First-principles data

compound, space group, theory, result
tetragonal Pd₅AgP, P4/mmm, r2SCAN, Bader partial charge averaged over Pd sites -0.06 e; Bader partial charge averaged over Ag sites 0.14 e; Bader partial charge averaged over P sites 0.14 e
spinel Tm₂MgSe₄, -, r2SCAN+rVV10, Bader partial charge averaged over Tm sites 1.92 e; Bader partial charge averaged over Mg sites 1.66 e; Bader partial charge averaged over Se sites -1.38 e
augelite (Al₂(PO₄)(OH)₃), -, r2SCAN, Bader partial charge averaged over Al sites 2.61 e; Bader partial charge averaged over H sites 0.63 e; Bader partial charge averaged over P sites 3.93 e; Bader partial charge averaged over O sites -1.58 e
orthorhombic ZrGe, Cmcm, r2SCAN, Bader partial charge averaged over Zr sites 1.34 e; Bader partial charge averaged over Ge sites -1.34 e
orthorhombic Sc₃Cu₂Ga₉, Immm, r2SCAN, Bader partial charge averaged over Sc sites 1.49 e; Bader partial charge averaged over Cu sites -0.44 e; Bader partial charge averaged over Ga sites -0.40 e
tetragonal IrCu₂Zn₅, I4/mmm, r2SCAN, Bader partial charge averaged over Ir sites -1.05 e; Bader partial charge averaged over Cu sites -0.17 e; Bader partial charge averaged over Zn sites 0.28 e
monoclinic MgCoZn₁₂, C2/m, r2SCAN, Bader partial charge averaged over Mg sites 1.56 e; Bader partial charge averaged over Co sites -0.66 e; Bader partial charge averaged over Zn sites -0.07 e
tetragonal Sc₂CoNi, P4/mmm, r2SCAN, Bader partial charge averaged over Sc sites 1.46 e; Bader partial charge averaged over Co sites -1.45 e; Bader partial charge averaged over Ni sites -1.46 e
rhombohedral Y₂ScAlS₆, R3, r2SCAN, Bader partial charge averaged over Y sites 2.07 e; Bader partial charge averaged over Sc sites 1.88 e; Bader partial charge averaged over Al sites 2.36 e; Bader partial charge averaged over S sites -1.40 e
CrCoRh4Ga2, P4/mmm, r2SCAN, Bader partial charge averaged over Cr sites 1.01 e; Bader partial charge averaged over Co sites 0.43 e; Bader partial charge averaged over Rh sites -0.65 e; Bader partial charge averaged over Ga sites 0.58 e
Tl2Cu2CrSe4, C2/m, r2SCAN, Bader partial charge averaged over Tl sites 0.57 e; Bader partial charge averaged over Cu sites 0.40 e; Bader partial charge averaged over Cr sites 1.26 e; Bader partial charge averaged over Se sites -0.80 e
orthorhombic BaSrPd₃P₃, Immm, r2SCAN, Bader partial charge averaged over Ba sites 1.29 e; Bader partial charge averaged over Sr sites 1.42 e; Bader partial charge averaged over Pd sites -0.30 e; Bader partial charge averaged over P sites -0.60 e